Ca3GaAs3 (space group Pnma), (100) surface by r²SCAN (remark: may be polar) → surface energy 0.98 J/m²
tetragonal Ca2Pt7HgP3(1 1 4) (space group I-4m2, #119) by r²SCAN (remark: perhaps lowered by a distortion) → surface energy 1.15 J/m²